Compound & Space group & Case & Method & Result \\
\hline
hexagonal Au7InGa3Rh3O14 & P6_3, #173 & - & HSE06 & calculated minimum direct band gap 2.19 eV; calculated SOC-corrected band gap 1.61 eV \\
monoclinic GdBiFe2O6 & P2_1/m, #11 & - & r2SCAN & crystallographic density Dx 8.14 g/cm³; cohesive energy Ec 5.37 eV per atom \\
tetragonal ZnAl2SiN4 & I-42m, #121 & temperature: 300 & Boltzmann equation in the hybrid HSE06 & average lattice thermal conductivity at 300 K from the Boltzmann transport equation (HSE06) 70.97 W/m·K; smallest principal value of the HSE06 BTE lattice thermal conductivity tensor at 300 K 70.41 W/m·K; κL,max/κL,min at 300 K (HSE06, BTE) 1.02; avg. phonon linewidth/frequency (300 K, BTE, HSE06) 0.40 %; proportion of lattice thermal conductivity due to interband phonon tunnelling at 300 K (Boltzmann transport, HSE06) 0.22 % \\
rhombohedral ordered Sn0.5Ge0.5Se (0001) & R3m, #160 & - & r2SCAN & surface energy σ 0.03 J/m² \\